Simulation summary

VPd9Zn2 (space group P4/mmm), v_Zn⁰ center, calculated in a cell of 48 atoms / DFT-r2SCAN / mean outward displacement of first-shell atoms from the defect site: -0.006 angstrom / largest host-atom relaxation distance: 0.022 angstrom